First-principles data

Q: What does ωB97M-V//r2SCAN+rVV10 give for ZnEt2 adsorbed on Si0.5Ge0.5(100), with OH on each dimer's Si and H on its Ge, on alternate sides of the row (coverage 0.82 per nm², reacted: split into ZnC2H5 (on Ge and O) and C2H5 (on Si), 1 Zn-C bond opened) (remark: not checked against measurements; one random arrangement of the alloy; other products may be lower)?
A: The energy of reactive adsorption from the gas phase, negative for exothermic adsorption is -1.50 eV.

Task: estimate the RPBE-D3//r2SCAN+rVV10 result for SOCl2 adsorbed on bare Si(100), with buckled dimers (p(2×2)) (coverage 0.85 per nm², reacted: split into SO (on Si) and 2 × Cl (on Si), 2 S-Cl bonds opened) (remark: the same calculation in r2SCAN+rVV10 missed its lab check; other products may be lower).
Answer: energy of reactive adsorption from the gas phase, negative for exothermic adsorption -5.95 eV

Q: What does r2SCAN+rVV10 give for SF6 adsorbed on W(110)-(2×1)-O with 0.5 ML O in threefold hollows (coverage 0.88 per nm², reacted: split into SF4 (on W) and 2 × F (on W), 2 S-F bonds opened) (remark: not checked against measurements; other products may be lower)?
A: The energy of reactive adsorption from the gas phase, negative for exothermic adsorption is -3.87 eV.

Q: What does RPBE-D3//r2SCAN+rVV10 give for CF2 adsorbed on bare AlN(10-10) (coverage 1.08 per nm², reacted: split into CF (on Al and N) and F (on Al), 1 C-F bond opened) (remark: not checked against measurements; other products may be lower)?
A: The energy of reactive adsorption from the gas phase, negative for exothermic adsorption is -4.73 eV.

Q: What does HSE06-D3//r2SCAN+rVV10 give for acetylacetone (enol) adsorbed on bare bixbyite In2O3(111) (coverage 0.56 per nm², reacted: split into C5H7O2 (on In) and H (on O), 1 O-H bond opened) (remark: other products may be lower)?
A: The energy of reactive adsorption from the gas phase, negative for exothermic adsorption is -2.65 eV.

Task: estimate the ωB97M-V//r2SCAN+rVV10 result for NF3 adsorbed on amorphous SiO2 with 4.1 Si-CH3 per nm² (coverage 0.69 per nm², reacted: split into CH3NF2 (with CH3 from the surface, unbound) and F (on Si), 1 F-N bond opened) (remark: not checked against measurements; one small patch, and a learned potential made the glass; other products may be lower).
Answer: energy of reactive adsorption from the gas phase, negative for exothermic adsorption -3.54 eV

Q: What does HSE06-D3//r2SCAN+rVV10 give for F2 adsorbed on bare anatase TiO2(101) (coverage 0.86 per nm², reacted: split into 2 × F (on Ti), 1 F-F bond opened) (remark: not checked against measurements; other products may be lower)?
A: The energy of reactive adsorption from the gas phase, negative for exothermic adsorption is -3.29 eV.

Task: estimate the vdW-DF2 result for SiI4 adsorbed on bare RuAl(110) (coverage 1.00 per nm², reacted: split into SiI (on Ru) and 3 × I (on Ru), 3 I-Si bonds opened) (remark: the same calculation in r2SCAN+rVV10 missed its lab check; other products may be lower).
Answer: energy of reactive adsorption from the gas phase, negative for exothermic adsorption -4.60 eV